Computed values

In$_{2}$Pd [Fm$\bar{3}$m], (111) slab, 7.3 Å thick; r2SCAN meta-GGA; mean NN distance 2.753 Å; slab thickness between the outermost nuclei 5.398 Å; shortest interatomic distance 2.746 Å
CrVP2O8F2 [P-1], neutral F vacancy, 28-atom cell; MGGAC; total spin moment per cell 6.995 Bohr magnetons; highest spin moment of any atom 2.817 Bohr magnetons